Simulation summary

Compound, Symmetry, Functional, Result
orthorhombic La₄Au₃O₄Cl, "Amm2, no. 38", r²SCAN, theoretical direct gap Eg^dir 1.95 eV; theoretical band gap including spin-orbit coupling 1.29 eV
tetragonal SrBe₂N₂ (strontium beryllium nitride), "I4/mcm, no. 140", HSE06, theoretical band gap 3.06 eV
Ag2HfF7, C2/c, r²SCAN, net magnetic moment μ 0.10 μB per atom
tetragonal Pt-Ga compound Pt₃Ga, "P4/mbm, no. 127", r²SCAN, imaginary dielectric function ε2 (interband only) at 0.5 eV 48; imaginary dielectric function ε2 (interband only) at 0.75 eV 61; imaginary dielectric function ε2 (interband only) at 1 eV 33; imaginary dielectric function ε2 (interband only) at 1.25 eV 24; imaginary dielectric function ε2 (interband only) at 1.5 eV 28; imaginary dielectric function ε2 (interband only) at 2 eV 33
tetragonal CaNi₄AsP₂, "P4/mmm, no. 123", r²SCAN, R at λ = 450 nm 39 %; R at λ = 550 nm 39 %; R at λ = 633 nm 41 %; R at λ = 650 nm 43 %
monoclinic Pt-Cu-Zn-Ga compound Pt₂Cu₂ZnGa₂, "C2/m, no. 12", r²SCAN, C11 262 GPa; C12 148 GPa; C13 117 GPa; C22 213 GPa; C23 124 GPa; C33 196 GPa
TlPrP2Se6, P21/c, r2SCAN+rVV10, volume 26.6 Å^3/atom
monoclinic La₄NiSb (lanthanum nickel antimonide), "P2₁/m, no. 11", r²SCAN, average Bader charge of La 0.90 e; average Bader charge of Ni -1.81 e; average Bader charge of Sb -1.80 e